First-principles data

BEEF-vdW on rescaled rev-vdW-DF2 geometries predicts that outward diffusion of N at the Al-terminated RuAl(100) surface (the most weakly bound atom of an adsorbed layer of 5.6 N atoms/nm² (4 per cell), with the others left on the surface, from its most stable site up to 2.15 Å deep to that on the surface) (remark: not checked against measurements; metastable, as a structure with another adatom moved lies lower; the saddle leads to a state with another adatom moved; not the effective barrier, as the route passes a lower minimum that would trap the atom) has an energy of the saddle point relative to the starting site, without zero-point energy of 0.08 eV.